First-principles data

## PbCdSSe (R3m)
PBEsol results
electron band mass: 0.21 m_0

## Al4As2PSb (Pm)
PBEsol results
electron band mass: 0.29 m_0

## ordered AuBr0.75Cl0.25 (Imm2)
PBE results
electron band mass: 0.96 m_0

## NaLiTa2O6 (R3)
LDA results
electron band mass: 2.36 m_0

## HfSiC2 (P3m1)
r2SCAN results
electron band mass: 0.35 m_0

## GeBi2Te4 (R-3m), sheet, 1 layer
rVV10 results
electron band mass: 0.10 m_0

## CdMg3SeTe2S (Pmm2)
PBEsol results
electron band mass: 0.18 m_0

## LiO4I (I4_1/a), atomically thin sheet, 2L
r²SCAN+D4 results
electron band mass: 0.87 m_0

## Cs2PbSnI4Br2 (Pmmm)
r2SCAN results
electron band mass: 0.14 m_0

## In3PAs2 (Imm2)
r2SCAN results
electron band mass: 0.04 m_0

## Rb2CdHgF6 (Fm-3m)
RPBE results
electron band mass: 0.42 m_0

## MoSeS (C2/m), sheet, 1 layer
optB86b-vdW results
electron band mass: 0.52 m_0